Calculated properties

VTiTaO₆ (P4₂nm) / MACE-MPA-0 (machine-learned potential) (remark: without LO-TO splitting) / highest-frequency Γ mode without LO–TO splitting 789 cm⁻¹
ordered HgBr₁.₅I₀.₅ (Cm), under an applied pressure of 2 GPa / r2SCAN+D3(BJ) (remark: without LO-TO splitting) / highest-frequency Γ mode without LO–TO splitting 222 cm⁻¹